{"formula": "Sr3BeN2O", "sg": "P4/mmm", "case": "Ga substituting for Be, 1 in 4", "xc": "HSE", "remark": "doubtful: the run may have ended in a false, metastable or unconverged electronic or spin state", "theoretical maximum bandgap in the neighbourhood of the Fermi energy [eV]": 1.560, "total magnetic moment per cell [μB]": 0.250, "largest atomic spin magnetic moment [μB]": 0.035}
{"formula": "palmierite-type Nb2Ba3O8", "sg": "R-3m", "case": "bromine incorporated on the oxygen sublattice (2-fold site), site fraction 1/16", "xc": "r2SCAN+D3(BJ)-ATM", "theoretical maximum bandgap in the neighbourhood of the Fermi energy [eV]": 4.323}